Computed values

Crystal  Symmetry  Theory  CIELAB lightness  Redness (a*)  b* value  Chroma C*
La3Rh9GeB2  No. 164  r2SCAN  78  0.00  4  4
ZnGa2AlAs4  No. 121  r2SCAN  53  -3  -15  15
Nd12Re5C15  No. 189  r2SCAN  71  0.00  0.00  0.00
PdTe  R-3m  r²SCAN+rVV10  89  -3  14  14
LaRhBi  Pnma  r2SCAN  72  -3  -1  3
LaPt4Sn  No. 216  r2SCAN  81  -3  1  3
Sr2AuIn8  No. 123  r2SCAN  90  0.00  2  2
SrZn2Sn2  I4/mmm  r2SCAN  79  4  -1  4
Ni3Rh4Si  No. 139  r2SCAN  83  2  0.00  2
BaRh2Ge2  I4/mmm  r2SCAN  73  3  3  4
LaZn2Al2  No. 129  r2SCAN  81  1  0.00  1
Sc6Au2CO  No. 225  r2SCAN  72  1  2  2
Nb5Mo  No. 65  r2SCAN  81  1  -1  1
SrCa2Pd2  No. 15  r2SCAN  77  3  13  13
Hf2MnZn  No. 123  r2SCAN  76  2  1  2
Sr3Rh4Ge4  No. 71  r2SCAN  79  -2  6  6
Y2SbSe  No. 59  r²SCAN+rVV10  59  -3  -8  9
Sr2Zn15Al2  No. 166  r2SCAN  88  -1  -1  2
Gd2Co2Hg  No. 65  r2SCAN  77  -1  4  4
MoNi5Cu2  No. 139  r2SCAN  86  0.00  2  2
Sr2InSn3  No. 8  r2SCAN  80  -1  -2  2
Y8PSe3S4  No. 166  r2SCAN  75  2  49  49
SrCaAl2  No. 63  r2SCAN  82  0.00  18  18
Fe2ZnC  No. 160  r2SCAN  76  3  3  5